Calculated properties

* Ge$_{4}$Si (I-4m2), $\mathrm{Bi_{Si}}$, 1 of 6 replaced: DFT-r2SCAN substitution energy E$_{sub}$ 1.46 eV
* SnSi$_{3}$O$_{8}$ (P2/m), $\mathrm{Sb_{Si}}$ (site 2 of 2), 1 of 12 replaced: DFT-PBE (remark: doubtful) substitution energy E$_{sub}$ 5.83 eV
* BaSrTi$_{2}$O$_{6}$ (P4/mmm): DFT-PBEsol ΔH$_{f}$ -3.25 eV/atom
* KCaCO$_{3}$F, (11-20) thin film, approx. thickness 8 Å, Se instead of the outermost O: PBE+D4 electron affinity χ 2.26 eV